Simulation summary

monoclinic HfO2(-111) hydroxylated to 2.3 OH/nm² at terminal sites and 2.3 OH/nm² at bridging sites, reaction O-H* + Ru(EtCp)2 → O-Ru(EtCp)* + EtCpH (Ru(EtCp)2 = bis(ethylcyclopentadienyl)ruthenium) at a full inhibitor layer of aniline (bound by aniline + OH* → C6H6N* + H2O; 4.6 per nm²), less one molecule per cell,, supercell area 1.31 nm², p_gas = 10 Pa | transition-state theory on r2SCAN+rVV10 (remark: not checked against measurements; from a constrained structure, not a true saddle; the final products' energy is unknown; with estimated vibrations) | base-10 logarithm of the per-site net rate in s⁻¹ at 150 °C, assuming no competing reactions: -67.4 | base-10 logarithm of the per-site net rate in s⁻¹ at 250 °C, assuming no competing reactions: -54.8 | base-10 logarithm of the per-site net rate in s⁻¹ at 350 °C, assuming no competing reactions: -46.2